Rb$_{5}$AgAs$_{2}$ (space group R$\bar{3}$m), substitutional Sn on the As site, 1 in 8 by AM05 => net spin moment of the cell 1 μB, largest spin moment on one atom 0.299 μB
Ga$_{4}$AlP$_{2}$Sb$_{3}$ (space group R3m), substitutional Cd on the Ga site (site 3 of 4), 1 in 16 by optB86b-vdW (remark: doubtful: it includes the strain energy of another functional's geometry) => substitution energy 0.32 eV
Y$_{6}$NiBr$_{10}$ (space group P$\bar{1}$) by r2SCAN+rVV10 => formation energy -2.00 eV/atom
Ca$_{6}$AgGa$_{5}$ (space group Cmmm) by HSE12s => density of states within about 0.4 eV of the Fermi level 0.401 states/eV per atom
MgB$_{7}$ (space group C2/m), substitutional Cl on the B site (site 1 of 5), 1 in 56 by TM (remark: doubtful: it includes the strain energy of another functional's geometry) => substitution energy 7.29 eV
LaBiO$_{2}$Te (space group I4mm), substitutional Ge on the Bi site, 1 in 5 by HSE06 hybrid DFT (remark: doubtful) => net spin moment of the cell 0.000 μB, largest spin moment on one atom 0.000 μB
Pt$_{2}$NiGe$_{4}$(11$\bar{2}$0) surface (space group R$\bar{3}$m), 5.9 Å film by GGA-PBEsol => surface energy 1.11 J/m2
Zr$_{3}$CAs(110) surface (space group Cmcm), 13.3 Å film by r2SCAN+rVV10 => density of states within about 0.2 eV of the Fermi level 0.604 states/eV per atom